Computed values

Calculations on InBAsSb (space group R3m) with PET-MAD-S 1.6 (machine-learned potential) yield a cell volume per atom of 22.3 Å³ per atom.